{"formula": "CH₃OH* → CH₃O* + H* on Ru(10-15) with 1.2 2,4-dimethylpentadienyl ligands per nm² preadsorbed", "case": "1.69 nm² cell, dmpd: 2,4-dimethylpentadienyl", "xc": "harmonic transition-state theory on r2SCAN+rVV10//rev-vdW-DF2", "remark": "the same calculation in rev-vdW-DF2 missed its lab check on clean surfaces' barriers; any barrier to entering the layer is left out", "log10(reaction probability per collision from the gas) at 300 °C, site blocking by the layer ignored": 0.0}